Computed values

Formula  Space group  System  Method  Result
cristobalite-type BPO4  I-4  +3% biaxial strain in the (100) plane, other dimensions held  GGA-PBEsol  average nearest-neighbor distance ⟨dNN⟩ 1.485 Å; shortest O–neighbor distance in the first coordination shell 1.468 Å; largest O–ligand distance in the first coordination shell 1.545 Å
B3 ZnO  -  +3% (111) biaxial strain, out-of-plane dimension fixed  GGA-PBEsol  average nearest-neighbor distance ⟨dNN⟩ 2.002 Å; shortest Zn–neighbor distance in the first coordination shell 2.002 Å; largest Zn–ligand distance in the first coordination shell 2.013 Å
AgMo  P4/nmm  on the lattice of WMo  GGA-PBEsol  average nearest-neighbor distance ⟨dNN⟩ 2.629 Å; ⟨dNN⟩ (Ag site, 8-fold coordination) 2.763 Å
fluorite-type NbH2  Fm-3m  +2.4% uniaxial strain along [001], other dimensions held  GGA-PBEsol  average nearest-neighbor distance ⟨dNN⟩ 1.972 Å; shortest Nb–neighbor distance in the first coordination shell 1.972 Å; largest Nb–ligand distance in the first coordination shell 1.972 Å